Within DFT-r2SCAN, rhombohedral Ce3Nd4PmN8 [R-3m, No. 166] is found to have an electrons per atom (filled shells, Pm 5d) of 1.5, a band centre from the Fermi level (filled shells, Pm 5d) of -2.71 eV, an electrons per atom (filled shells, N 2p) of 4.0 and a band centre from the Fermi level (filled shells, N 2p) of -2.67 eV.
triclinic Cs2Cr2O7 [P-1, No. 2] was studied in DFT-r2SCAN, where its electrons per atom (filled shells, Cs 5p) equals 5.9, its band centre from the valence band top (filled shells, Cs 5p) equals -5.61 eV, its electrons per atom (filled shells, Cr 3d) equals 3.9, its band centre from the valence band top (filled shells, Cr 3d) equals -3.39 eV, its electrons per atom (filled shells, O 2p) equals 4.7 and its band centre from the valence band top (filled shells, O 2p) equals -1.93 eV.
rhombohedral YPd4CuSn2 [R-3m, No. 166] was studied in DFT-r2SCAN, where its electrons per atom (filled shells, Sn 5s) equals 1.4, its band centre from the Fermi level (filled shells, Sn 5s) equals -8.18 eV, its electrons per atom (filled shells, Sn 5p) equals 2.8 and its band centre from the Fermi level (filled shells, Sn 5p) equals -3.59 eV.
Within r2SCAN+U, triclinic LiTl4Ni4O12 [P1, No. 1] is found to have an electrons per atom (filled shells, Tl 6s) of 0.8, a band centre from the valence band top (filled shells, Tl 6s) of -5.61 eV, an electrons per atom (filled shells, Tl 6p) of 0.7, a band centre from the valence band top (filled shells, Tl 6p) of -3.54 eV, an electrons per atom (filled shells, Ni 3d) of 8.1 and a band centre from the valence band top (filled shells, Ni 3d) of -3.50 eV.
triclinic CrV3Sb2(PO4)6 [P1, No. 1] was studied in r2SCAN+U, where its electrons per atom (filled shells, Sb 5p) equals 1.3, its band centre from the valence band top (filled shells, Sb 5p) equals -5.89 eV, its electrons per atom (filled shells, P 3p) equals 1.0, its band centre from the valence band top (filled shells, P 3p) equals -6.74 eV, its electrons per atom (filled shells, O 2p) equals 5.0 and its band centre from the valence band top (filled shells, O 2p) equals -4.66 eV.
monoclinic K2OsBr6 (potassium hexabromoosmate) [C2/m, No. 12] was studied in r2SCAN+rVV10, where its electrons per atom (filled shells, K 3p) equals 6.0, its band centre from the valence band top (filled shells, K 3p) equals -13.37 eV, its electrons per atom (filled shells, Os 5d) equals 6.3, its band centre from the valence band top (filled shells, Os 5d) equals -3.33 eV, its electrons per atom (filled shells, Br 4p) equals 5.4 and its band centre from the valence band top (filled shells, Br 4p) equals -2.86 eV.
tetragonal Mg4Zr [I4/mmm, No. 139] was studied in DFT-r2SCAN, where its electrons per atom (filled shells, Zr 4d) equals 3.6 and its band centre from the Fermi level (filled shells, Zr 4d) equals -1.07 eV.
Within r2SCAN+rVV10, monoclinic CaCm2Te4 [P2/m, No. 10] is found to have an electrons per atom (filled shells, Cm 6d) of 2.0, an electrons per atom (filled shells, Cm 5f) of 7.1, a band centre from the valence band top (filled shells, Cm 5f) of -3.26 eV, an electrons per atom (filled shells, Te 5s) of 1.7, a band centre from the valence band top (filled shells, Te 5s) of -10.33 eV and an electrons per atom (filled shells, Te 5p) of 4.7.
Within DFT-r2SCAN, tetragonal WPt6Au [P4/mmm, No. 123] is found to have an electrons per atom (filled shells, W 5d) of 4.7, a band centre from the Fermi level (filled shells, W 5d) of -4.18 eV, an electrons per atom (filled shells, Pt 5d) of 8.9, a band centre from the Fermi level (filled shells, Pt 5d) of -3.68 eV, an electrons per atom (filled shells, Au 5d) of 9.7 and a band centre from the Fermi level (filled shells, Au 5d) of -4.30 eV.
Within DFT-r2SCAN, tetragonal BaLa2Mn6Si6 [I4/mmm, No. 139] is found to have an electrons per atom (filled shells, Ba 5p) of 6.0, a band centre from the Fermi level (filled shells, Ba 5p) of -13.27 eV, an electrons per atom (filled shells, La 5d) of 2.3, a band centre from the Fermi level (filled shells, La 5d) of -2.92 eV, an electrons per atom (filled shells, La 4f) of 0.2 and a band centre from the Fermi level (filled shells, La 4f) of -2.00 eV.
Within DFT-r2SCAN, tetragonal Ba2Ag2CoO2Se2 [I4/mmm, No. 139] is found to have an electrons per atom (filled shells, O 2p) of 5.3, a band centre from the valence band top (filled shells, O 2p) of -2.60 eV, an electrons per atom (filled shells, Se 4p) of 5.1 and a band centre from the valence band top (filled shells, Se 4p) of -2.33 eV.
triclinic NaNpH2Cl8 [P-1, No. 2] was studied in r2SCAN+rVV10, where its electrons per atom (filled shells, Np 6d) equals 2.4, its electrons per atom (filled shells, Np 5f) equals 3.8, its band centre from the valence band top (filled shells, Np 5f) equals -1.25 eV, its electrons per atom (filled shells, H 1s) equals 0.4, its band centre from the valence band top (filled shells, H 1s) equals -5.51 eV and its electrons per atom (filled shells, Cl 3p) equals 5.3.